{"formula": "Br1 O3 Tl1", "sg": "No. 160", "xc": "MACE-MPA-0 (machine-learned potential)", "remark": "doubtful: it relaxed to a cell whose proportions differ from the given one's by over 8%", "volume [Å³/atom]": 20.3}
{"formula": "Co1 Ge2 Ni1 Zr2", "sg": "No. 115", "xc": "DFT-PBEsol", "volume [Å³/atom]": 15.3}
{"formula": "Al1 Ga1 Se4 Zn1", "sg": "No. 74", "xc": "DFT-HSE06", "volume [Å³/atom]": 21.6}
{"formula": "Ir3Rh3Co10", "sg": "C2", "xc": "DFT-PBEsol", "volume [Å³/atom]": 11.7}